Computed values

Task: estimate the harmonic transition-state theory on r2SCAN+rVV10//rev-vdW-DF2 result for the dissociation of adsorbed H2O2 into 2 adsorbed OH on Mo(110) at a Cp precoverage of 2.3 nm⁻² (1.75 nm² surface supercell) (remark: the same calculation in rev-vdW-DF2 missed its lab check on clean surfaces' barriers; no saddle, as the path falls straight to the products; may be too fast, as any rise to the separated fragments isn't counted; a reactant or product has no intact minimum).
Answer: log10 of the backward rate constant in s⁻¹ (300 °C, per site at unit coverages) -33.8

Q: What does harmonic transition-state theory on RPBE//rev-vdW-DF2 give for the loss of one H atom from adsorbed CH3CH2OH to the Ru(0001) surface, leaving CH2CH2OH* and H*, at a CO precoverage of 9.8 per nm² (1.02 nm² surface supercell)?
A: The log10 of the backward rate constant in s⁻¹ (300 °C, per site at unit coverages) is 4.9.

Task: estimate the harmonic transition-state theory on optB88-vdW//rev-vdW-DF2 result for Ir(cycloocta-1,5-diene)(C5H5)_ads → Ir(cyclo[CCHCHCHCH])(cycloocta-1,5-diene)_ads + H_ads on the (100) facet of iridium (cod: 1,5-cyclooctadiene) (remark: the same calculation in rev-vdW-DF2 missed its lab check on barriers; an adsorbate's ring lies on the surface, and has nearly left its metal).
Answer: log10 of the backward rate constant in s⁻¹ (300 °C, per site at unit coverages) -20.8

Task: estimate the harmonic transition-state theory on RPBE//rev-vdW-DF2 result for the reaction SiHN(C(CH3)(NCH(CH3)2))(CH(CH3)2)* → SiN(C(CH3)(NCH(CH3)2))(CH(CH3)2)* + H* on Ni/Si-terminated NiSi(010) (axes b < a < c) (remark: the surface itself rearranges; may include a sideways shift of the top layer, which this method favours).
Answer: log10 of the backward rate constant in s⁻¹ (300 °C, per site at unit coverages) -4.4

Q: What does harmonic transition-state theory on rev-vdW-DF2 give for the hexagonal MoSi2(10-11) surface reaction Si3H8(ad) + I(ad) → SiH3SiH2SiH2(ad) + HI(ad) (Si termination) (remark: this method missed its lab check on barriers; a bond is so stretched that an adsorbate may be little more than its pieces; the surface itself rearranges; the barrier may be too low, as DFT didn't follow the whole path)?
A: The log10 of the backward rate constant in s⁻¹ (300 °C, per site at unit coverages) is 5.4.